First-principles data

crystal, symmetry, system, functional, remark, result
PdMg₂O₄, Cmmm, "S substituting for O (4-fold site), 12.5% S-doped", mBJ, -, theoretical widest gap near the Fermi level 2.309 eV; theoretical gap between filled and empty levels 2.309 eV
InCaCsBr₆ (112̄0), P312, 10.8 Å thick layer, HSE06, -, mean distance to the nearest neighbour 2.761 Å; distance between the film's outermost nuclei 10.91 Å; shortest distance between two atoms 2.516 Å
CoMn (1 0 0), Pmma, 9.7 Å thick layer, PBEsol, -, work function 5.38 eV
In₁₆Au₂AgNi₅, I222, -, PBEsol, -, density of states within about 0.4 eV of the Fermi level 0.444 states/eV per atom; energy of mixing from Ag3AuIn8 and Ni3AuIn8 in the Ibam structure 5.096 meV/atom
KCN, Cc, "(010) surface, 6.5 Å film", HSE06, -, theoretical smallest direct gap 6.416 eV
PbZnSeTe, P3m1, "sheet, 2 layers", HSEsol, doubtful, electron affinity 4.70 eV
Ti₂Ge, P31m, "Al substituting for Ge (site 1 of 2), substituted fraction x = 1/9", PBEsol, -, substitution energy 1.81 eV
ScYCSe, R3m, -, EV93, doubtful: the gap is so narrow that the bands may be inverted, hole mass (harmonic mean over directions) 0.467 m_e
AgPdO₂ (0 0 1), P2/m, 19.6 Å thick layer, r²SCAN, -, work function 5.53 eV
NiNaO₆I (112̄0), P312, 7.4 Å thick layer, PBEsol, -, surface energy 1.21 J/m²
2H delafossite CuYO₂, -, "Sb substituting for Cu, substituted fraction x = 1/8", r²SCAN, -, lattice constant a 3.523 Å; lattice constant c 11.57 Å; mean distance from the doped site to its 2 nearest neighbours 2.151 Å; change in volume per atom 1.564 %
InAuLu (101̄0), P6̄2m, 13.3 Å thick layer, PBEsol, -, work function 3.87 eV
Hf3Zr2CN4, I4/mmm, "(110) surface, 6.8 Å film", HSE12s, -, theoretical band gap 0.00 eV
Ca₄Sb₂N, I4/mmm, -, PET-OMAD-S (machine-learned potential), -, shear modulus (Hill average) 25.25 GPa; Young's modulus (Hill average) 64.49 GPa; elastic constant C11 91.82 GPa; elastic constant C12 23.36 GPa; elastic constant C13 26.61 GPa; elastic constant C33 97.40 GPa
SnIn₂Rh₂ (101̄0), P3̄m1, 3.8 Å thick layer, r²SCAN, -, surface energy 1.40 J/m²
Bi₂PtCs₂, Cmcm, -, PBEsol, -, volume 39.6 Å³ per atom